Crystal; System; Functional; Remark; Result
Al(Me-amd)Cl2* → Al(Me-amd)Cl* + Cl* on the Al/Ir-terminated IrAl(110) surface; Me-amd: N,N'-dimethylacetamidinate; r2SCAN+rVV10//rev-vdW-DF2; the same calculation in rev-vdW-DF2 missed its lab check; "activation barrier from the adsorbed reactant 0.31 eV; energy of the transition state relative to the gas-phase reactant -2.06 eV"
free-standing (101) slab of polar orthorhombic (Pca21) ZrO2 with 8 cation layers; polar axis: c, biaxial strain: -3%, adsorbates: none, face labels: by as-cut polarization; r2SCAN+rVV10; "not checked against measurements; the film left that phase as it relaxed, and what it became depends on the search"; "mean bond length in cation layer 1 (counted from the polarization's positive face) 2.092 Å; mean bond length in cation layer 2 (counted from the polarization's positive face) 2.111 Å; mean bond length in cation layer 3 (counted from the polarization's positive face) 2.135 Å; mean bond length in cation layer 4 (counted from the polarization's positive face) 2.122 Å; mean bond length in cation layer 5 (counted from the polarization's positive face) 2.122 Å; mean bond length in cation layer 6 (counted from the polarization's positive face) 2.135 Å"
clean tungsten (110) surface; "bis(cyclopentadienyl)dimethylhafnium adsorbed on a full inhibitor layer of butanal (bound by butanal → C4H7O* + ½ H2; 4.0 per nm²), less one molecule per cell,, cell footprint 1.48 nm²"; transition-state theory on rev-vdW-DF2//r2SCAN+rVV10; "not checked against measurements; with estimated vibrations"; "Arrhenius activation energy of molecular desorption (250 °C) 0.65 eV; log10 of the rate constant of molecular desorption in s⁻¹ (150 °C) 10.0; log10 of the rate constant of molecular desorption in s⁻¹ (250 °C) 11.5; log10 of the rate constant of molecular desorption in s⁻¹ (350 °C) 12.5"
orthorhombic tritantalum pentanitride; interstitial Co atom (Co_i); DFT-HSE06; "a lower state may be missing; this method missed its lab check on levels"; "zero phonon line (hole capture at charge +1) 1.67 eV; relaxation energy (hole capture at charge +1) 1.08 eV"
amorphous Al2O3 with 7.2 OH per 100 Å² of surface; "reaction O-H* + Mo(PhEt)2 → O-Mo(PhEt)(PhEt·H)* (Mo(PhEt)2 = bis(ethylbenzene)molybdenum) at a full inhibitor layer of acetylacetone (enol) (bound by Hacac + OH* → C5H7O2* + H2O; 3.6 per nm²), 1.11 nm² surface unit cell, gas-phase pressure of 10 Pa"; transition-state theory on optB88-vdW//r2SCAN+rVV10; "not checked against measurements; a higher saddle may lie on the way; crowded by its periodic images; one patch of a glass that a learned potential made; the product can fall back, so it assumes a further step that takes 1 s; the slab has a lower form; with estimated vibrations"; "log10 of the net rate per site in s⁻¹, ignoring competing reactions (150 °C) -45.0; log10 of the net rate per site in s⁻¹, ignoring competing reactions (250 °C) -37.5; log10 of the net rate per site in s⁻¹, ignoring competing reactions (350 °C) -34.0"
asymmetric 64° GB with boundary planes (7 -5 10) and (3 -1 22) in WSi2 with the C11b structure; -; RPBE; "not checked against measurements; a lower structure may exist"; grain boundary energy 2.15 J/m²
free-standing (111) slab of polar orthorhombic (Pca21) HfO2 with 5 cation layers; c-axis polarization, 4 H2O added to each side of the slab, in-plane cell area 45 Å²; r2SCAN+rVV10; not checked against measurements; "change from the bulk in the spacing between cation layers 1 and 2 (counted from the polarization's positive face) 0.9 %; change from the bulk in the spacing between cation layers 2 and 3 (counted from the polarization's positive face) 0.9 %; change from the bulk in the spacing between cation layers 3 and 4 (counted from the polarization's positive face) 0.7 %; change from the bulk in the spacing between cation layers 4 and 5 (counted from the polarization's positive face) 0.5 %"
4H-carborundum; Ru-on-C substitution (Ru_C), 4H phase, k-type C position, uncharged, defect conc. 1E20/cm3; PBEsol (partly with r2SCAN force constants) + T-matrix and Boltzmann transport; "the same calculation in r2SCAN missed its lab check; from a small supercell, whose images affect the defect strongly"; "mean phonon-defect scattering rate (2 THz) 300 ns⁻¹; mean phonon-defect scattering rate (3 THz) 530 ns⁻¹; mean phonon-defect scattering rate (4 THz) 32 ns⁻¹; mean phonon-defect scattering rate (6 THz) 42 ns⁻¹; mean phonon-defect scattering rate (8 THz) 130 ns⁻¹; mean phonon-defect scattering rate (12 THz) 120 ns⁻¹"